Computed values

Task: estimate the rVV10 result for TaGaSCl4 in C2, #5.
Answer: lowest optical phonon frequency at Γ (imaginary shown as negative) 20.66 cm-1

Task: estimate the MACE-MPA-0 (machine-learned potential) result for TiAg3Te4 in P-43m, #215.
Answer: lowest optical phonon frequency at Γ (imaginary shown as negative) 23.28 cm-1